First-principles data

compound; case; theory; remark; dissociation energy to interstitial F 8.6 Å inside the Si₀.₂₅Ge₀.₇₅, Fermi level at the middle of the Si₀.₂₅Ge₀.₇₅ band gap [eV]; binding energy (bound if positive) versus interstitial F at a depth of 8.6 Å in Si₀.₂₅Ge₀.₇₅, Fermi energy at the CBM of Si₀.₂₅Ge₀.₇₅ [eV]
a regular Si-Si bond with added F near the interface of SiO2 on relaxed Si0.25Ge0.75(001); 0.7 Å into the Si0.25Ge0.75 from interface 2; HSE; "one site in one model; the passivant doesn't stay bonded at the defect; the defect moves or rebonds away from this site; not checked against measurements"; 1.36; 1.36